V_O defect in amorphous Ga2O3, 180-atom sample no. 1 by r2SCAN + transition-state theory (remark: a learned potential made the glass; not checked against measurements) -> log10 of the defect diffusivity in cm²/s, charge +2, 100 °C -27.4, log10 of the defect diffusivity in cm²/s, charge +2, 200 °C -21.7, log10 of the defect diffusivity in cm²/s, charge +2, 300 °C -17.9, log10 of the defect diffusivity in cm²/s, charge +2, 400 °C -15.3
elementary step H2O* → OH* + H* on NiAl(110) (Al/Ni termination, O precoverage 10.7 nm⁻²), 0.94 nm² cell by harmonic transition-state theory on optB88-vdW//rev-vdW-DF2 (remark: the same calculation in rev-vdW-DF2 missed its lab check on clean surfaces' barriers; the surface itself rearranges; an adsorbed state may be short-lived; the barrier may be too high, as the path starts above the reactants' lowest state) -> log10(k_rev/s⁻¹) at 300 °C, per site at unit coverages 0.2
the gas-phase ion-pair formation e⁻ + TiF2(NH2) → TiF(NH2)⁺ + F⁻ + e⁻ by PBE0-D3(BJ)//ωB97X-D3(BJ) (remark: not checked against measurements) -> 0 K thermochemical threshold energy 10.16 eV
gas-phase dissociation SiH2(thf) → SiH(thf) + H, thf: tetrahydrofuran by B2GP-PLYP-D3(BJ)//ωB97X-D3(BJ) (remark: not checked against measurements) -> ΔE_diss(0 K) 3.22 eV
loss of one F atom from adsorbed MoO2F to the Mo(110) surface, leaving MoO2* and F*, at a silicon precoverage of 16.9 atoms per nm², 1.12 nm² cell by rev-vdW-DF2 (remark: this method missed its lab check on clean surfaces' barriers; the surface itself rearranges; the layer rearranges into a higher form than its reference, and a lower one may exist; an adsorbed state may be short-lived; the barrier may be too high, as the path starts above the reactants' lowest state) -> activation barrier relative to the adsorbed reactant 0.65 eV
Al6Re [Cmcm], Al vacancy by RPBE + transition-state theory with r2SCAN vibrations (remark: the same calculation in r2SCAN missed its lab check on diffusion in compounds) -> log10 Dd ∥ b (defect diffusivity in cm²/s, T = 300 °C) -6.4
freestanding (111)-oriented monoclinic Hf0.5Zr0.5O2 (P21/c) thin film with a thickness of 5 cation layers, Hf and Zr in alternate planes, with 3 NH3 taken up on each face per 49 Å² cell by r2SCAN+rVV10 (remark: the same calculation in HSE06 missed its lab check; sensitive to the arrangement of H; the k-mesh can miss a band edge) -> depth of the bulk valence band maximum below the higher of the two surface vacuum levels 5.09 eV, bulk-referenced ionization potential on the side with the lower vacuum level 4.50 eV
non-crystalline In–Ga–Zn oxide with [In]:[Ga]:[Zn] = 3:1:2, Ga atom (neighbours O at 1.80, 1.85 and 1.87 Å; nearest metal Zn at 2.78 Å; 1.67 Å from the defect) with the most spin in its sphere at an O vacancy (charge +1; the missing O was bonded to 2 In and 1 Ga; nearest metals Ga at 1.7 Å, In at 2.2 Å, In at 2.4 Å, Ga at 3.2 Å and Zn at 3.4 Å) by LAK on r2SCAN geometries (remark: a learned potential made the glass; it may ionize in a larger cell; this form is never the stable one in HSE06) -> s-orbital spin population in the atom's PAW sphere 0.066 electrons, on-site p spin magnetisation within the PAW radius 0.088 electrons, on-site d spin population (PAW sphere) 0.011 electrons
N(CH3)2 adsorbed on Rh(111) already carrying 6.0 N adatoms per square nanometre, 1.01 nm² cell by rev-vdW-DF2 (remark: the layer has a lower arrangement that the search missed) -> minimum adsorbate–surface N–Rh distance 2.10 Å, max. C-H bond length (adsorbate) 1.10 Å, r(C–N) within the adsorbate 1.48 Å
adsorbed Ru atom on hcp-Ru(10-10), ideal cut, lowest-energy termination by RPBE (remark: the same calculation in r2SCAN missed its lab check; may include the magnetism of the slab's underside; uses lower magnetic states in which it wasn't relaxed) -> activation energy for migration along [010] 0.52 eV, E_act for diffusion along [010] (formation energy + hopping barrier) 1.20 eV, barrier height for migration crosswise to [010] 1.08 eV, E_f + Em for diffusion perpendicular to [010] 1.76 eV
I3La3Ru [P21/m], r2SCAN structure, axes b < a < c by r2SCAN (remark: without dispersion, so weakly bound layers or chains may lie too far apart; its Fermi surface is small, so slight doping could change this greatly; it has a gap, or nearly one, in some functional, so may be no metal) -> vF (Fermi-surface average) 2.89 ×10⁵ m/s
4-layer stack of H-MoTe2 in AbA CaC AbA BaB stacking, sites lettered from the bottom, anions in capitals by rev-vdW-DF2 (remark: not checked against measurements) -> Ev vs. top-surface vacuum level -5.009 eV, CBM vs. vacuum (top surface) -4.181 eV